HfSnO4 in P21/m, P21/m order with 60% unlike pairs by LDA -> volume 11.2 Å3/atom
CaMgSi2O6 diopside, +1% biaxial strain in the (001) plane by PBEsol -> direction-averaged hole mass m_h (harmonic mean) 1.964 m₀, E_strained − E_unstrained 1.250 meV per atom, half-trace of the in-plane stress tensor (compression negative) 2.138 GPa
In4P2AsSb in Cm by HSEsol (remark: doubtful: the step to a band edge, which was taken from another method's bands, may not hold here) -> calculated E_gap 0.00 eV
CuAl in P-6m2, -2.25% uniaxial strain along [0001] by rVV10 -> average DOS within approximately ±0.2 eV of the Fermi level 0.258 states/eV per atom, mean magnitude of the group velocity on the Fermi surface 8.455 10⁵ m/s, E_strained − E_unstrained 4.525 meV per atom, longitudinal stress in uniaxial tension (+) or compression (−) -4.748 GPa
CdMnSeTe in Cm, +1.5% uniaxial strain along [100], other dimensions held by PBEsol -> magnetic moment per atom 0.00 μ_B/atom
LiInIr4O8 in F-43m by PBE -> volume 12.5 Å3/atom
Al2YLuO6 in Pm by r2SCAN (remark: doubtful: it includes the strain energy of another functional's geometry) -> ΔH_f -3.59 eV per atom
LaAgSTe in P21/c, -1.6% biaxial strain in the (010) plane by MACE-MPA-0 (machine-learned potential) -> volume 25.3 Å3/atom